Computed values

When the abstraction reaction ZrCl4 + SiCl3 → ZrCl3 + SiCl4 in the gas phase is calculated with ωB97X-D3(BJ), the activation entropy at 298 K and 1 bar (from separated reactants, doublet path) is -169.9 J/(mol K) and the zero-point contribution to the activation enthalpy (from separated reactants, doublet path) is 2.8 kJ/mol.
When the gas-phase reaction MoH2Cp2 + Si(NH2)4 → MoH2(NHSi(NH2)3)Cp + CpH (second reactant: a molecular model of an amino group; surface modeled: silicon nitride) is calculated with ωB97X-D3(BJ) (remark: another of the model's groups binds in the highest saddle, which may lie too low), the activation entropy at 298 K and 1 bar (from separated reactants, singlet path) is -177.6 J/(mol K) and the zero-point contribution to the activation enthalpy (from separated reactants, singlet path) is -6.4 kJ/mol.
We ran ωB97X-D3(BJ) on the gas-phase reaction WCl5 + SiH(OSiH3)3 → WHCl4 + SiCl(OSiH3)3 (second reactant: a molecular model of a hydride; surface modeled: silica) and found that its activation entropy at 298 K and 1 bar (from separated reactants, doublet path) is -200.2 J/(mol K) and its zero-point contribution to the activation enthalpy (from separated reactants, doublet path) is 4.3 kJ/mol.
When the gas-phase reaction SiCl3(CH2CH2CH3) + cyclo[OSiH2OSiH2] → SiCl2(CH2CH2CH3)(OSiH2OSiH2Cl) (second reactant: a molecular model of a siloxane ring of two Si; surface modeled: silica) is calculated with ωB97X-D3(BJ), the activation entropy at 298 K and 1 bar (from separated reactants, singlet path) is -182.1 J/(mol K) and the zero-point contribution to the activation enthalpy (from separated reactants, singlet path) is 3.8 kJ/mol.
We ran ωB97X-D3(BJ) on the gas-phase reaction Al(CH3)3 + Si(NH2)4 → Al(CH3)2(NH2) + Si(CH3)(NH2)3 (second reactant: a molecular model of an amino group; surface modeled: silicon nitride) and found that its activation entropy at 298 K and 1 bar (from separated reactants, singlet path) is -196.0 J/(mol K) and its zero-point contribution to the activation enthalpy (from separated reactants, singlet path) is 14.3 kJ/mol.
When the gas-phase reaction Mo(MeCp)(CO)2(NO) + Si(OH)4 → Mo(OSi(OH)3)(CO)2(NO) + MeCpH (second reactant: a molecular model of a silanol, in a model with no Si-H; surface modeled: silica; MeCpH: 1-methylcyclopentadiene) is calculated with ωB97X-D3(BJ) (remark: another of the model's groups binds in the highest saddle, which may lie too low), the activation entropy at 298 K and 1 bar (from separated reactants, singlet path) is -199.8 J/(mol K) and the zero-point contribution to the activation enthalpy (from separated reactants, singlet path) is -9.0 kJ/mol.
When the abstraction reaction SiH2Cl2 + NH2 → SiHCl2 + NH3 in the gas phase is calculated with ωB97X-D3(BJ), the activation entropy at 298 K and 1 bar (from separated reactants, doublet path) is -124.1 J/(mol K) and the zero-point contribution to the activation enthalpy (from separated reactants, doublet path) is 1.6 kJ/mol.
We ran ωB97X-D3(BJ) on the gas-phase reaction Nb((CH3)3CN)(N(CH3)2)3 + NH3 → Nb((CH3)3CNH)(N(CH3)2)3(NH2) and found that its activation entropy at 298 K and 1 bar (from separated reactants, singlet path) is -150.2 J/(mol K) and its zero-point contribution to the activation enthalpy (from separated reactants, singlet path) is -4.4 kJ/mol.